Task: estimate the HSE06 result for Ag(NO<sub>3</sub>)<sub>2</sub> (silver(II) nitrate) (P2<sub>1</sub>/c, monoclinic).
Answer: electronic permittivity 3.81, refractive index 1.95, birefringence 0.335, reflectance below the gap 0.104 and electronic polarisability 12.6 Å³ per formula unit

Q: What does HSE06 give for the silver copper fluoride AgCuF<sub>6</sub> (R-3, rhombohedral)?
A: The electronic permittivity is 5.25, the refractive index is 2.29, the birefringence is 0.144, the reflectance below the gap is 0.154 and the electronic polarisability is 14.0 Å³ per formula unit.

Q: What does HSE06 give for Li3LaAs2 (P-3m1)?
A: The electronic permittivity is 10.6, the refractive index is 3.25, the birefringence is 0.007, the reflectance below the gap is 0.281 and the electronic polarisability is 21.0 Å³ per formula unit.

Q: What does HSE06 give for the gold scandium telluride AuScTe<sub>2</sub> (P-42<sub>1</sub>m, tetragonal)?
A: The electronic permittivity is 13.8, the refractive index is 3.72, the birefringence is 0.352, the reflectance below the gap is 0.332 and the electronic polarisability is 19.8 Å³ per formula unit.

Task: estimate the r2SCAN result for Mg<sub>4</sub>Se<sub>3</sub>S (Pm-3m, cubic).
Answer: electronic permittivity 5.53, ionic permittivity 14.1, refractive index 2.35, birefringence 0.000, reflectance below the gap 0.163 and electronic polarisability 22.7 Å³ per formula unit

Q: What does HSE06 give for the barium lanthanum telluride BaLa<sub>2</sub>Te<sub>4</sub> (Cmcm, orthorhombic)?
A: The electronic permittivity is 6.93, the refractive index is 2.63, the birefringence is 0.048, the reflectance below the gap is 0.202 and the electronic polarisability is 43.6 Å³ per formula unit.

Q: What does HSE06 give for SrTiTeO<sub>6</sub> (P312, trigonal)?
A: The electronic permittivity is 3.53, the refractive index is 1.88, the birefringence is 0.269, the reflectance below the gap is 0.093 and the electronic polarisability is 13.7 Å³ per formula unit.

Q: What does HSE06 give for Th<sub>2</sub>N<sub>2</sub>S (P-3m1, trigonal)?
A: The electronic permittivity is 6.67, the refractive index is 2.58, the birefringence is 0.002, the reflectance below the gap is 0.195 and the electronic polarisability is 15.2 Å³ per formula unit.

Task: estimate the r2SCAN result for monoclinic scandium oxide.
Answer: electronic permittivity 4.63, ionic permittivity 18.6, refractive index 2.15, birefringence 0.052, reflectance below the gap 0.134 and electronic polarisability 7.24 Å³ per formula unit
As measured, Sc2O3 (Ia-3) has an electronic permittivity of 4 (square of refractive index) and a refractive index of 1.88 (at 550 nm).

Q: What does r2SCAN give for TlClO<sub>3</sub> (thallium chlorate) (R3m, rhombohedral)?
A: The electronic permittivity is 3.23, the ionic permittivity is 12.4, the refractive index is 1.80, the birefringence is 0.132, the reflectance below the gap is 0.081 and the electronic polarisability is 8.70 Å³ per formula unit.

Q: What does r2SCAN give for Na<sub>2</sub>ZnGe<sub>2</sub>S<sub>6</sub> (Cc, monoclinic)?
A: The electronic permittivity is 4.41, the ionic permittivity is 3.95, the refractive index is 2.10, the birefringence is 0.120, the reflectance below the gap is 0.126 and the electronic polarisability is 32.6 Å³ per formula unit.

Q: What does HSE06 give for CaMg2P2 (P-3m1)?
A: The electronic permittivity is 6.91, the refractive index is 2.63, the birefringence is 0.052, the reflectance below the gap is 0.201 and the electronic polarisability is 17.1 Å³ per formula unit.